K$_2$TlVSe$_4$(001) surface (space group #121), 19.1 Å thin film
functional: AM05
conduction band minimum below the vacuum level: 4.20 eV

InAlSe2 (space group C2/c), (001) surface, 17.2 Å film
functional: r2SCAN
conduction band minimum below the vacuum level: 3.95 eV

RhSbSe$_4$, P incorporated on the Se sublattice (next to 1 Rh and 2 Sb) in a sheet, 1 out of 24
functional: r2SCAN
conduction band minimum below the vacuum level: 5.45 eV

YFBr$_2$, neutral F vacancy in a sheet, 36 atoms/cell
functional: PBEsol
conduction band minimum below the vacuum level: 3.71 eV

PbClBr (space group Pnma), (110) surface, 7.8 Å film
functional: LDA
conduction band minimum below the vacuum level: 3.76 eV

germanium ditelluride(110) surface (space group #122), 8.2 Å thin film
functional: r2SCAN
conduction band minimum below the vacuum level: 4.15 eV

KGaSe$_2$(001) surface (space group #15), 21.4 Å thin film
functional: r2SCAN+rVV10
conduction band minimum below the vacuum level: 2.65 eV

ScTlGeCl$_6$(11-20) surface (space group #149), 13.4 Å thin film
functional: vdW-DF3-opt2
conduction band minimum below the vacuum level: 3.75 eV

ZrTi$_2$GeO$_8$(100) surface (space group #35), 9.7 Å thin film
functional: HSE06
conduction band minimum below the vacuum level: 5.53 eV

Ga2AlAs3 (space group Cc), (010) surface, 6.9 Å film
functional: r2SCAN
conduction band minimum below the vacuum level: 3.68 eV

germanium oxide(001) surface (space group #62), 12.2 Å thin film
functional: PBEsol
conduction band minimum below the vacuum level: 6.71 eV

ordered Mg$_{0.5}$Zn$_{0.5}$Se(100) surface (space group #31), 6.1 Å thin film
functional: PBEsol
conduction band minimum below the vacuum level: 3.53 eV

YHOSe(010) surface (space group #11), 11.8 Å thin film
functional: LDA
conduction band minimum below the vacuum level: 2.78 eV

Zn3Sb2 (space group P-1), (100) surface, 4.2 Å film
functional: HSE06
conduction band minimum below the vacuum level: 3.29 eV

CsCu$_2$Cl$_2$I(100) surface (space group #11), 7.1 Å thin film
functional: HSE06
conduction band minimum below the vacuum level: 1.83 eV

Hf2Zr3Se10 (space group C2/m), sheet, 2 layers
functional: TASK
conduction band minimum below the vacuum level: 4.80 eV